Simulation summary

With GGA-PBEsol, we obtain for NaAlGa (space group P4/nmm) (on the lattice of NaAlSi) a ρ × λ parallel to the c axis of 20.72 10⁻¹⁶ Ω m². Calculations on VNb2CN2 (space group I4/mmm) with r2SCAN meta-GGA yield a ρ × λ parallel to the c axis of 89.49 10⁻¹⁶ Ω m². Calculations on CaZn5 (space group P6/mmm) with GGA-PBEsol yield a ρ × λ parallel to the c axis of 11.17 10⁻¹⁶ Ω m². With GGA-PBEsol, we obtain for TiGeSb (space group P4/nmm) a ρ × λ parallel to the c axis of 49.83 10⁻¹⁶ Ω m². Calculations on hcp magnesium (space group P63/mmc) with GGA-PBEsol yield a ρ × λ parallel to the c axis of 8.736 10⁻¹⁶ Ω m². With GGA-PBEsol, we obtain for LiAg (space group P4/mmm) (1 + 1 superlattice) a ρ × λ parallel to the c axis of 9.995 10⁻¹⁶ Ω m². With r2SCAN meta-GGA, we obtain for TiTaAl2 (space group P4/mmm) a ρ × λ parallel to the c axis of 11.52 10⁻¹⁶ Ω m². With GGA-PBEsol, we obtain for MgAuSn (space group P63mc) (on the lattice of YAuSn) a ρ × λ parallel to the c axis of 8.901 10⁻¹⁶ Ω m². Calculations on CaCu5 (space group P6/mmm) with r2SCAN meta-GGA yield a ρ × λ parallel to the c axis of 6.691 10⁻¹⁶ Ω m². With GGA-PBEsol, we obtain for rhombohedral Sb (space group R-3m) (remark: doubtful) a ρ × λ parallel to the c axis of 88.23 10⁻¹⁶ Ω m². With r2SCAN meta-GGA, we obtain for Pt2Ga3 (space group P-3m1) (on the lattice of Pt2Al3) a ρ × λ parallel to the c axis of 25.05 10⁻¹⁶ Ω m². Calculations on TaNbC (space group P3m1) (1 + 1 superlattice) with AM05 yield a ρ × λ parallel to the c axis of 25.20 10⁻¹⁶ Ω m².